Computed values

Compound & Symmetry & Case & Theory & Remark & Substitution energy [eV] \\
\hline
orthorhombic Ba2Pd3Ga4Sn & C222, #21 & Sr_Ba, 1 out of 6 & HSE06 & doubtful: it includes the strain energy of another functional's geometry & -0.19 \\
rhombohedral ordered W0.5Mo0.5STe & R3m, #160 & N_S (next to 3 Mo), 1 out of 8 & LDA & doubtful: it includes the strain energy of another functional's geometry & 1.46 \\
tetragonal Cu2InBi2Se2O4 & I4/mmm, #139 & Ge_In, 1 out of 4 & LDA & doubtful: it includes the strain energy of another functional's geometry & 0.91 \\
wolframite-type indium vanadate & P2/c, #13 & Ni_In, 1 out of 4 & r²SCAN & - & 3.07 \\
Zr2Pt2GaBi & I-42d & Si substituting for Ga, 1 in 4 & optB88-vdW & doubtful: it includes the strain energy of another functional's geometry & 0.74 \\
trigonal Ag5In3 & P3m1, #156 & Pt_Ag (site 3 of 5), 1 out of 20 & r²SCAN & doubtful & 0.06 \\
NiAl2O4 & Fd-3m & Ge substituting for Al, 1 in 16 & r²SCAN & doubtful: the cells may be in different spin or electronic states, so their differences needn't come from the stated change & 1.51 \\
MgSc2CSb & P2/m & B substituting for C, 1 in 6 & vdW-DF-C09 & doubtful: it includes the strain energy of another functional's geometry & 0.72 \\
Cd5STe4 & Cm & Se substituting for Te (site 2 of 4), 1 in 12 & GGA-PBEsol & - & -0.37 \\
trigonal dimolybdenum carbide (Mo2C) & P-31m, #162 & N_C (site 1 of 2), 1 out of 9 & BEEF-vdW & doubtful: it includes the strain energy of another functional's geometry & -0.34 \\
cubic magnesium peroxide (MgO2) & Pa-3, #205 & Al_Mg, 1 out of 16 & AM05 & doubtful: it includes the strain energy of another functional's geometry & 1.15 \\
tetragonal Ni6Zn2N & P4/mmm, #123 & Hg_Zn, 1 out of 8 & GGA-PBEsol & - & 1.02 \\
chalcopyrite ZnSnAs2 & I-42d & Si substituting for Zn, 1 in 10 & r²SCAN & doubtful & 1.94 \\
hexagonal Ba2Sr3InGa5 & P-6m2, #187 & La_Sr (14-fold site), 1 out of 12 & r2SCAN+SOC & doubtful: it includes the strain energy of another functional's geometry & -0.35 \\
Mg2MnCl6 & - & O_Cl (next to 1 Mg and 2 Mn) in a sheet, 1 out of 18 & GGA-PBEsol & - & -0.17 \\
hexagonal Co3Si & P63/mmc, #194 & Mg_Si, 1 out of 6 & AM05 & doubtful: it includes the strain energy of another functional's geometry & 3.49 \\
Al & I4/mmm & V substituting for Al, 1 in 36 & HSE06 & - & -0.53 \\
monoclinic ZrSnS2Se2 & C2/m, #12 & Te_Se (next to 1 Sn and 2 Zr), 1 out of 8 & r2SCAN+D3(BJ) & - & 0.69 \\
trigonal Sn2PtS2Se4 & P3m1, #156 & P_S (next to 3 Pt), 1 out of 8 & LDA & doubtful: it includes the strain energy of another functional's geometry & 0.58 \\
trigonal PdNiAgIn2 & P3m1, #156 & Zn_Pd (next to 6 Ag, 2 In and 3 Ni), 1 out of 6 & WC & doubtful: it includes the strain energy of another functional's geometry & 0.12 \\
ilmenite NiTiO3 & R-3 & Si substituting for Ni, 1 in 8 & r2SCAN+rVV10 & not the ground state & -1.28 \\
orthorhombic ZrTeS4 & Pmn21, #31 & P_S (site 1 of 4), 1 out of 16 & PET-OMat-S+D3(BJ) (machine-learned potential) & - & 2.15 \\
monoclinic ordered Hg0.6Zn0.4Te & Cm, #8 & Bi_Te (site 4 of 5), 1 out of 15 & r2SCAN+D3(BJ) & - & 1.58 \\
hexagonal lithium potassium sulfate & - & P_O (2-fold site), 1 out of 24 & SevenNet-0 (machine-learned potential) & - & 4.83 \\
monoclinic ordered In0.5Ga0.5Sb & Pm, #6 & Ge_Sb (site 5 of 6), 1 out of 12 & r2SCAN+D3(BJ)-ATM & - & 0.66 \\
Rh3Bi2S2 & R-3m & Mn substituting for Rh, 1 in 12 & PET-OMat-S (machine-learned potential) & - & 0.26 \\
Ge & P43212 & Pd substituting for Ge (site 1 of 2), 1 in 48 & LDA & doubtful: it includes the strain energy of another functional's geometry & 0.75 \\
triclinic CoAgCu5 & P1, #1 & Pd_Cu (next to 1 Ag, 1 Co and 10 Cu), 1 out of 20 & WC & doubtful: it includes the strain energy of another functional's geometry & -0.34 \\
cubic RuCu3Al8 & Pm-3m, #221 & Pd_Cu, 1 out of 6 & r2SCAN+SOC & - & -1.29 \\
Mg2Hf2Pt3 & R3m & Cd substituting for Mg (13-fold site), 1 in 8 & PET-MAD-S 1.6 (machine-learned potential) & - & 0.70 \\
cubic YZr3N4 & Pm-3m, #221 & Hf_Zr, 1 out of 12 & HSE06 & - & 0.13 \\
β-InSe & P63/mmc & Sn substituting for Se, 1 in 16 & PET-OMat-S+D3(BJ) (machine-learned potential) & - & 2.43 \\